crystal  theory  remark  dTS(Ta-O), breaking bond [Å]  O-H bond length in the transition state (forming bond) [Å]  imaginary frequency of the transition state (magnitude, rigid slab) [cm-1]  q_Bader(ads) at the TS [e]  ZPE(TS) − ZPE(reactant state) [eV]
reaction between surface-bound Ta(CH3O)2N and one hydrogen adatom to give Ta(CH3O)N and CH3OH, both adsorbed, on the N-terminated (10-11) face of epsilon-phase TaN  rev-vdW-DF2  the saddle is only one stage's, and another may be higher; DFT didn't follow the whole path  2.25  1.19  1026  -0.24  -0.09